Computed values

1. amorphous In-Zn oxide (In:Zn = 1:3), Zn atom (bonded to 4 O; 3.68 Å from the defect) at interstitial H (charge -1; as H on metal; nearest metals Zn at 1.8 Å, Zn at 1.9 Å, In at 2.1 Å, Zn at 2.9 Å and Zn at 3.0 Å): HSE06 on r²SCAN geometries (remark: such values missed their lab check; a learned potential made the glass; usually not the lowest form at this charge) quadrupole coupling C_Q of ⁶⁷Zn 31.3 MHz
2. amorphous-phase InGaZnO4, Zn atom (bonded to 4 O at 1.92 to 2.15 Å), non-defective cell, melt-quench realization 1: HSE06 on r²SCAN geometries (remark: such values missed their lab check; a learned potential made the glass; the sign means little, as η is near 1) quadrupole coupling C_Q of ⁶⁷Zn 26.9 MHz
3. amorphous indium gallium zinc oxide with an atomic ratio of In:Ga:Zn = 1:1:4, Zn atom (bonded to 4 O; 3.45 Å from the defect) at an O vacancy holding one H (charge -1; as H on metal; the missing O was bonded to 1 Ga and 3 Zn; nearest metals Ga at 1.7 Å, Zn at 2.0 Å, Zn at 2.5 Å, Zn at 2.6 Å and Zn at 3.3 Å): r2SCAN meta-GGA (remark: such values missed their lab check; a learned potential made the glass; it may ionize in a larger cell; metals trap two of the electrons, and in HSE06 such forms are almost never as stable as charge +1; includes a lasting rearrangement of the glass) quadrupole coupling C_Q of ⁶⁷Zn 18.6 MHz, field-gradient asymmetry η 0.40
4. amorphous indium gallium zinc oxide with an atomic ratio of In:Ga:Zn = 4:2:3, Zn atom (bonded to 4 O; 2.45 Å from the defect) at interstitial H (charge -1; as a hydroxyl; nearest metals Zn at 2.5 Å, In at 2.5 Å, In at 2.5 Å, In at 2.7 Å and Zn at 2.9 Å): LAK on r²SCAN geometries (remark: such values missed their lab check; a learned potential made the glass; it may ionize in a larger cell; metals trap two of the electrons, and in HSE06 such forms are almost never as stable as charge +1) quadrupole coupling C_Q of ⁶⁷Zn 28.0 MHz
5. amorphous indium gallium zinc oxide with an atomic ratio of In:Ga:Zn = 1:1:2, Zn atom (bonded to 4 O and 1 H; to 4 O without the defect; 2.09 Å from the defect) at interstitial H (charge -1; as H on metal; nearest metals Ga at 1.6 Å, Zn at 2.1 Å, Zn at 3.0 Å, In at 3.2 Å and Zn at 3.3 Å): r2SCAN meta-GGA (remark: such values missed their lab check; a learned potential made the glass; usually not the lowest form at this charge; includes a lasting rearrangement of the glass) quadrupole coupling C_Q of ⁶⁷Zn -23.2 MHz, field-gradient asymmetry η 0.71
6. amorphous GaZnO_x (Ga/Zn = 5/1), Zn atom (bonded to 4 O; to 5 O without the defect; 3.80 Å from the defect) at an O vacancy (charge 0; the missing O was bonded to 3 Ga; nearest metals Ga at 1.6 Å, Ga at 1.6 Å, Ga at 2.3 Å, Ga at 3.3 Å and Ga at 3.7 Å): r2SCAN meta-GGA (remark: such values missed their lab check; a learned potential made the glass; the sign means little, as η is near 1) quadrupole coupling C_Q of ⁶⁷Zn 27.9 MHz, field-gradient asymmetry η 0.94
7. amorphous InZnO_x (In/Zn = 1/5), Zn atom (with a share of the trapped electrons; neighbours O at 1.89, 1.92 and 2.05 Å; nearest metal Zn at 2.77 Å; 2.34 Å from the defect) at interstitial H (charge -1; as a hydroxyl; nearest metals Zn at 2.3 Å, Zn at 2.3 Å, In at 2.5 Å, Zn at 2.6 Å and Zn at 2.6 Å): LAK on r²SCAN geometries (remark: such values missed their lab check; a learned potential made the glass; it may ionize in a larger cell; metals trap two of the electrons, and in HSE06 such forms are almost never as stable as charge +1; includes a lasting rearrangement of the glass) quadrupole coupling C_Q of ⁶⁷Zn -27.0 MHz, field-gradient asymmetry η 0.55
8. amorphous GaZnO_x (Ga/Zn = 1/2), Zn atom (bonded to 4 O; 2.50 Å from the defect) at interstitial H (charge +1; as a hydroxyl; nearest metals Ga at 2.4 Å, Zn at 2.5 Å, Zn at 2.5 Å, Zn at 2.6 Å and Zn at 2.8 Å): r2SCAN meta-GGA (remark: such values missed their lab check; a learned potential made the glass; includes a lasting rearrangement of the glass) quadrupole coupling C_Q of ⁶⁷Zn -5.2 MHz, field-gradient asymmetry η 0.78
9. amorphous indium gallium zinc oxide with an atomic ratio of In:Ga:Zn = 1:3:2, Zn atom (bonded to 4 O; to 3 O without the defect; 3.20 Å from the defect) at an O vacancy (charge +2; the missing O was bonded to 3 Ga; nearest metals Ga at 2.3 Å, Ga at 2.6 Å, Ga at 2.8 Å, Ga at 2.8 Å and Zn at 2.9 Å): LAK on r²SCAN geometries (remark: such values missed their lab check; a learned potential made the glass) quadrupole coupling C_Q of ⁶⁷Zn 38.4 MHz
10. amorphous In-Ga-Zn oxide (In:Ga:Zn = 3:1:2), Zn atom (bonded to 4 O at 1.89 to 2.09 Å), defect-free, quenched sample 1: r2SCAN meta-GGA (remark: such values missed their lab check; a learned potential made the glass) quadrupole coupling C_Q of ⁶⁷Zn 29.2 MHz, field-gradient asymmetry η 0.54
11. amorphous GaZnO_x (Ga/Zn = 1/1), Zn atom (bonded to 4 O and 1 H; to 4 O without the defect; 1.76 Å from the defect) at interstitial H (charge -1; as H on metal; nearest metals Zn at 1.7 Å, Zn at 1.8 Å, Ga at 2.5 Å, Zn at 3.1 Å and Ga at 3.3 Å): LAK on r²SCAN geometries (remark: such values missed their lab check; a learned potential made the glass; usually not the lowest form at this charge) quadrupole coupling C_Q of ⁶⁷Zn 14.8 MHz
12. amorphous In-Ga-Zn oxide (In:Ga:Zn = 2:1:1), Zn atom (bonded to 4 O at 1.88 to 2.02 Å), defect-free, quenched sample 5: r2SCAN meta-GGA (remark: such values missed their lab check; a learned potential made the glass) quadrupole coupling C_Q of ⁶⁷Zn 15.8 MHz, field-gradient asymmetry η 0.61